Computed values

| Formula | Space group | Case | Theory | Total spin magnetic moment of the cell [Bohr magnetons] | Maximum local spin moment [Bohr magnetons] |
|---|---|---|---|---|---|
| Ag2FeSnS4 | Fmm2 | germanium replacing tin, on 1 of 4 sublattice sites | r²SCAN | 0.000 | 3.287 |